Calculated properties

Task: estimate the rev-vdW-DF2 result for the band of the Si-H stretch of SiH bonded to three Si (4 modes per cell) at the reacting site after the step Si-H* + Ru(EtCp)(dmpd) → Si-Ru(EtCp)* + Hdmpd (dmpd = 2,4-dimethylpentadienyl) on 2×1-reconstructed (100) face of silicon with one hydrogen atom chemisorbed on every dimer atom (cell covering 1.2 square nanometres) (remark: not checked against measurements; the product may have lower forms).
Answer: infrared intensity I_⊥ (per cell, field perpendicular to the surface plane) 39 km/mol

Task: estimate the PBEsol result for the band of the antisymmetric N-H stretch of weakly hydrogen-bonded NH2 bonded to Hf and Si (the lower in wavenumber of 2 such; one mode per cell) at the reacting site after the step N-H* + N-Hf(NH2)3* → (N)2Hf(NH2)2* + NH3 (earlier: HfCl4 binds at N-H and loses Cl as HCl, then NH3 replaces the grafted group's Cl with NH2, releasing HCl (three times)) on β-Si₃N₄(0001) with NH₂ and NH coverages of 6.0 and 6.0 nm⁻² (cell covering 1.5 square nanometres) (remark: not checked against measurements; the product may have lower forms; rough, from few k-points).
Answer: in-plane infrared intensity I_x + I_y per cell 32 km/mol

Q: What does r2SCAN+rVV10 give for the band of the wag of CH2 bonded to C and N (mixed with the umbrella of CH3 bonded to C; twist of CH2 bonded to C and N; one mode per cell) at the reacting site after the step O-H* + (O)2Hf(NEtMe)2* → (O)3Hf(NEtMe)* + HNEtMe (earlier: Hf(NEtMe)4 binds at O-H and loses NEtMe as HNEtMe, then the grafted group loses NEtMe as HNEtMe to another O-H) on amorphous SiO₂ surface with 4.1 OH groups per nm² (cell covering 1.5 square nanometres) (remark: not checked against measurements; one small patch, and a learned potential made the glass; the product may have lower forms)?
A: The infrared intensity I_⊥ (per cell, field perpendicular to the surface plane) is 9.6 km/mol.